Simulation summary

crystal & symmetry & functional & shear elastic modulus [GPa] & modulus of elasticity in tension [GPa] & negative ratio of transverse to axial strain & mass density [g/cm^3] & bulk modulus (K) [GPa] & universal anisotropy index A^U \\
\hline
Ba$_3$SrIrO$_6$ & R$\bar{3}$c, rhombohedral & r2SCAN meta-GGA & 45.0 & 117 & 0.30 & 7.08 & 97.6 & 0.22 \\
Ta$_3$Mn$_2$ & P4/mmm, tetragonal & r2SCAN meta-GGA & 112 & 291 & 0.30 & 14.5 & 241 & 0.25 \\